DFT results

We ran PBEsol on Co₄GeTi in P6̄m2 and found that its magnetic moment per atom is 0.00 μB/atom.